Compound, Symmetry, Case, measured, Theory, Remark, Computed band-gap energy [eV]
Zr2InTl3O10, P21/m, -, -, HSE06, -, 1.74
Th4Fe4AlSi3, P4mm, -, -, HSE06, -, 0.00
Ca4Ge3SiB8O24, P-1, -, -, HSE06, -, 6.82
ZnPbO2, P63mc, -, -, HSE06, -, 3.67
Ir2Ba4NaKO12, P-1, -, -, HSE06, -, 0.81
Se2O5, P21/c, -, -, G0W0 with spin-orbit coupling, -, 5.74
FeW17S36, Amm2, -, -, HSE06, -, 0.00
IrSr3AsH5, P-6, -, -, G0W0 with spin-orbit coupling, -, 2.09
NiMg5Bi2O9, Aem2, -, -, PBE0, -, 3.19
Mg3BaGeN4, I4/m, -, -, DD-r2SCANH with spin-orbit coupling, -, 3.79
NdRbO2, R-3m, -, -, HSE06, 4f levels left out, 4.84
IrGa17In6O36, P1, -, -, HSE06, -, 1.78
Sr3SnO4(O2), P21/c, -, -, HSE06, -, 4.39
zircon-type LuVO4, I41/amd, -, band gap = 3.8 eV (single crystal), G0W0 with spin-orbit coupling, -, 5.11
AlGaZn4As2Se4, P2, -, -, G0W0 with spin-orbit coupling, -, 2.17
weberite Ca2Sb2O7, -, -, band gap = 4.02 eV, r²SCAN, -, 2.73
GaPtRh, Pnma, -, -, r²SCAN, -, 0.00
Ca2RuCl6, C2/m, -, -, HSE06, -, 3.46
Sc2HgS4, Fd-3m, -, -, HSE06, -, 1.12
AsTe3, P1, -, -, HSE06, -, 0.51
InBO3, P6322, -, "InBO3 (calcite type, R-3c): band gap = 5.3 eV (powder)", HSE06, -, 4.25
SnBeO3, R-3c, -, -, HSE06, -, 4.45
InGe3O3N3, P-31m, -, -, HSE06, -, 3.68
GaMg2NaTe4, Pmn21, -, -, HSE06, -, 2.78
TiNb3O6, R-3, -, -, HSE06, -, 1.36
Tc3Pt, P63/mmc, -, -, r²SCAN, -, 0.00
TlFeNi2, P4/nmm, -, -, r²SCAN, -, 0.00
cubic GeTe, Fm-3m, -, GeTe (R3m): optical gap = 0.5 eV, r2SCAN+rVV10, -, 0.12
HP2O3, P1, start: r²SCAN, -, GW (G₀W₀@r2SCAN), -, 5.46
Ca3SrP2I2, R-3m, -, -, HSE06, -, 2.39
Al4ZnCuCsGe4S12, I-4, -, -, HSE06, -, 2.88
PbIF, P4/nmm, -, -, HSE06, -, 2.63